First-principles data

* Tm₆SeO₁₂ [R3̄, No. 148]: DFT-HSE06 (remark: 4f levels left out) calculated direct band gap 4.31 eV, calculated band gap with SOC 4.16 eV